Within r²SCAN, Mg₂Zn₃Al₂ [C2/m] is found to have an ε_2^inter(3 eV) of 6.8 and an ε_2^inter(5 eV) of 1.3.
Ti₃PdPt₂In₂Al [Amm2] was studied in r²SCAN, where its elastic constant C44 equals 70.0 GPa, its elastic constant C55 equals 78.3 GPa and its elastic constant C66 equals 73.8 GPa.
Within r²SCAN, ZrNiZnIn [F4̄3m] is found to have a CIE 1976 lightness of 72, a CIE a* of 0.00, a CIELAB yellow-blue coordinate b* of -4 and a chroma (C*_ab) of 4.
ZrPt2Cu [P4/mmm] was studied in r²SCAN, where its optical reflectivity R at 450 nm equals 50 %, its optical reflectivity R at 550 nm equals 55 %, its optical reflectivity R at 633 nm equals 51 % and its optical reflectivity R at 650 nm equals 50 %.
Within r²SCAN, ZnB₂S₄O₁₆ [P2₁/c] is found to have an average electron effective mass of 0.77 m0.
Y₅Ge₄ [Cmce] was studied in r²SCAN, where its ⟨V_Bader⟩(Y) equals 17.0 Å^3 and its ⟨V_Bader⟩(Ge) equals 33.6 Å^3.
Within r2SCAN+rVV10 shifted to the HSE06 gap, K₂Na₂ZnAs₂ [R3̄m] is found to have a long-wavelength limit of the optical refractive index n_∞ of 2.34, an optical permittivity ε_opt of 5.47, a refractive index at a wavelength of 589 nm of 2.79, an optical anisotropy Δn in the long-wavelength limit of 0.483, a 589 nm birefringence of 0.669 and an optical absorption edge at 1 μm⁻¹ (direct transitions only) of 1.95 eV.
Within r²SCAN, Pd5ZnAl2 [Pbam] is found to have an unscreened free-carrier plasma energy ħω_p of 3.92 eV, a lowest unscreened intraband plasma energy over electric-field directions of 3.52 eV, a lowest plasmon energy of 15.15 eV, a −ε_1/ε_2 at 633 nm of 0.52, an opaque-surface solar absorptance α_sol of 36 % and a visible light transmittance of a 10 nm film of 24 %.
ScZr2Cu [I4/mmm] was studied in r²SCAN, where its mean atoms-in-molecules (AIM) charge on Sc equals 1.33 e, its mean atoms-in-molecules (AIM) charge on Zr equals 0.04 e and its mean atoms-in-molecules (AIM) charge on Cu equals -1.41 e.
BaCo8P4 [I4/m] was studied in r²SCAN, where its ⟨V_Bader⟩(Ba) equals 23.4 Å^3, its ⟨V_Bader⟩(Co) equals 10.8 Å^3 and its ⟨V_Bader⟩(P) equals 15.5 Å^3.
Within r²SCAN, SrRhAl₆ [P4/mmm] is found to have an abs. cross section per particle volume (small sphere in water, 400–700 nm) of 17 μm²/μm³ and an abs. cross section per particle volume (small sphere in water, 700–1350 nm) of 6.1 μm²/μm³.
Within r²SCAN, Ca2Sb2O7 [Imma] is found to have a ⟨V_Bader⟩(Ca) of 12.1 Å^3, a ⟨V_Bader⟩(Sb) of 8.9 Å^3 and a ⟨V_Bader⟩(O) of 14.0 Å^3.
Within r²SCAN, YPtAgAu [F4̄3m] is found to have a N_4d(E_F) of Y in states/(eV·Y atom) of 0.49, a N_5d(E_F) of Pt in states/(eV·Pt atom) of 0.20, a N_4d(E_F) of Ag in states/(eV·Ag atom) of 0.028 and a N_5d(E_F) of Au in states/(eV·Au atom) of 0.051.
Within HSE06, AgInSeS [Cc] is found to have a calculated bandgap energy of 1.22 eV.
Within r2SCAN+U, CeMnO(AsO₄) [C2/c] is found to have a m*_h,∥c of 25 m0.
Within r2SCAN+rVV10, Cd2AsCl [Pmma] is found to have a NN Cd–As separation of 2.52 Å and a NN Cd–Cl separation of 2.64 Å.